{"compound": "YAl2N3", "space_group": "Cmc2_1, orthorhombic", "system": "neutral Li interstitial (Li(i)), 36-atom cell, chemical potentials of the pure elements", "method": "DFT (PBEsol)", "formation energy [eV]": 1.89}
{"compound": "ordered Ta0.25Nb0.75C", "space_group": "P-6m2, hexagonal", "system": "neutral Ta vacancy defect (v(Ta)), 32-atom simulation cell", "method": "DFT (PBE)", "mean outward shift of the defect site's first shell of neighbours [Å]": 0.058, "largest shift of a host atom [Å]": 0.113}
{"compound": "CaFCl", "space_group": "P3m1, trigonal", "method": "rVV10", "theoretical smallest direct gap [eV]": 4.875}
{"compound": "ordered Hf0.5Zr0.5Zn", "space_group": "P4mm, tetragonal", "system": "(110) surface plane, 4.3 Å thin film", "method": "DFT (PBE)", "surface energy [J/m²]": 1.40}
{"compound": "Ta2NbSi6", "space_group": "C222", "system": "(001) surface, 13.1 Å film", "method": "DFT (PBEsol)", "density of states within about 0.2 eV of the Fermi level [states/eV per atom]": 0.658}
{"compound": "Ti2WSSe5", "system": "free-standing 2D crystal", "method": "PET-OMAD-S (machine-learned potential)", "energy of mixing from Ti3SSe5 and W3SSe5 as such sheets [meV/atom]": 23.98}
{"compound": "ordered Hf0.25Zr0.5Ti0.25N", "space_group": "R3m, rhombohedral", "method": "LAK", "density of states within about 0.4 eV of the Fermi level [states/eV per atom]": 0.350}
{"compound": "In5Sn", "space_group": "R32, rhombohedral", "system": "neutral Sn on the In site (Sn(In)) (next to 10 In and 2 Sn), +2% biaxial strain in the (0001) plane, 24-atom supercell", "method": "DFT (PBEsol)", "mean outward shift of the defect site's first shell of neighbours [Å]": 0.000, "largest shift of a host atom [Å]": 0.020}
{"compound": "ordered SnS1.5Se0.5", "space_group": "Cm, monoclinic", "system": "free-standing 2D crystal, 2 layers thick", "method": "PBE+D3(BJ)", "mean distance to the nearest neighbour [Å]": 2.604, "height between the outermost atoms [Å]": 9.004, "mean spacing of the layers [Å]": 5.890}
{"compound": "KYS2", "space_group": "R-3m, rhombohedral", "system": "(11-20) surface plane, 10.1 Å thin film", "method": "r2SCAN+D3(BJ)", "electron affinity [eV]": 2.26}
{"compound": "SnSi5Ge3C3", "space_group": "Pm, monoclinic", "method": "DFT (PBEsol)", "formation energy [eV per atom]": 0.27}
{"compound": "PbCdTe2", "space_group": "R-3m", "system": "Al substituting for Cd, 25% Al", "method": "DFT (PBE)", "density of states within about 0.4 eV of the Fermi level [states/eV per atom]": 0.201}
{"compound": "ordered In0.5Al0.5P", "space_group": "R3m, rhombohedral", "system": "(11-20) surface plane, 9.9 Å thin film", "method": "DFT (r2SCAN)", "surface energy [J/m²]": 0.80}
{"compound": "ordered Hf0.5Ti0.5SeTe", "space_group": "P2/m, monoclinic", "system": "free-standing 2D crystal, 1L", "method": "PBE+D3(BJ)", "formation energy [eV per atom]": -0.86}
{"compound": "W2MoSi6", "space_group": "C222, orthorhombic", "method": "DFT (PBE)", "remark": "doubtful", "shear modulus (Hill average) [GPa]": 148.9, "Young's modulus (Hill average) [GPa]": 363.2, "Poisson's ratio (Hill average)": 0.220, "longitudinal speed of sound in a polycrystal [km/s]": 6.951, "transverse speed of sound in a polycrystal [km/s]": 4.166, "elastic Debye temperature [K]": 574.9}
{"compound": "LaTaO4 (lanthanum tantalate)", "space_group": "I-4m2, tetragonal", "method": "HSE06@PBE", "theoretical band gap [eV]": 4.19}
{"compound": "SrNiO2", "space_group": "Cmcm, orthorhombic", "system": "(001) surface plane, 7.4 Å thin film", "method": "PW91", "largest spin moment on one atom [μB]": 1.222}
{"compound": "PtS2 (platinum(IV) sulfide)", "space_group": "P-3m1, trigonal", "system": "free-standing 2D crystal, 3 layers thick", "method": "DFT (LDA)", "ionization energy [eV]": 5.60}
{"compound": "YGaO3", "space_group": "R-3c, rhombohedral", "method": "PW91", "theoretical band gap [eV]": 3.57}
{"compound": "GeGa2Sb2Te7", "space_group": "P3m1", "system": "neutral Te-on-Sb antisite (site 2 of 2), 36-atom cell", "method": "DFT (r2SCAN)", "density of states within about 0.4 eV of the Fermi level [states/eV per atom]": 0.326}
{"compound": "monoclinic zirconium oxide", "system": "(010) surface plane, 13.1 Å thin film", "method": "DFT (PBE)", "electron affinity [eV]": 1.65, "measured": "ZrO2 (phase not stated): electron affinity = 2.07 eV"}
{"compound": "HfMo2Si6", "space_group": "C222, orthorhombic", "system": "(001) surface plane, 6.5 Å thin film", "method": "DFT (PBEsol)", "density of states within about 0.2 eV of the Fermi level [states/eV per atom]": 0.528}
{"compound": "Na4MnNiCl8", "space_group": "P2/m", "method": "hybrid DFT (HSE06)", "magnetic moment [μB per atom]": 0.50}
{"compound": "ordered Sn0.5Ge0.5O2", "space_group": "I-4m2, tetragonal", "method": "HSE06@PBE", "theoretical band gap [eV]": 2.66}
{"compound": "Zr2CN", "space_group": "P4/mmm, tetragonal", "system": "neutral C interstitial (C(i)), 32-atom cell, chemical potentials of the pure elements", "method": "DFT (PBE)", "remark": "doubtful: it includes the strain energy of another functional's geometry", "formation energy [eV]": 4.41}
{"compound": "β-Si3N4", "space_group": "P63/m", "system": "S substituting for N (site 1 of 2), 1 in 16", "method": "AM05", "remark": "doubtful: it includes the strain energy of another functional's geometry", "substitution energy [eV]": 5.50}
{"compound": "ordered Si0.5Ge0.5", "space_group": "Cm, monoclinic", "system": "(010) surface plane, H-terminated 7.9 Å slab", "method": "DFT (PBEsol)", "electron affinity [eV]": 3.50}
{"compound": "CsNiCl3 (cesium nickel trichloride)", "space_group": "P6_3/mmc, hexagonal", "system": "Cu-on-Ni substitution (Cu(Ni)), Cu doping level: 25%", "method": "DFT (PBE)", "net spin moment of the cell [μB]": 7, "largest spin moment on one atom [μB]": 1.465}
{"compound": "Si2GeN4", "space_group": "P21/m", "system": "(010) surface, 7.4 Å film", "method": "PBE+D3(BJ)", "ionization energy [eV]": 5.82}
{"compound": "MgZnO2", "space_group": "R3m", "system": "(11-20) surface, 8.1 Å film", "method": "DFT (PBEsol)", "surface energy [J/m²]": 1.24}
{"compound": "InAl2N3", "space_group": "P2_1, monoclinic", "system": "Sn-on-In substitution (Sn(In)), 1-in-4 replacement", "method": "hybrid DFT (HSE06)", "remark": "doubtful", "net spin moment of the cell [μB]": 0.500, "largest spin moment on one atom [μB]": 0.087}
{"compound": "ordered Ta0.2Nb0.8N", "space_group": "I4/m, tetragonal", "system": "(001) surface plane, 6.5 Å thin film", "method": "DFT (PBEsol)", "mean distance to the nearest neighbour [Å]": 2.129, "distance between the film's outermost nuclei [Å]": 4.596, "shortest distance between two atoms [Å]": 2.046}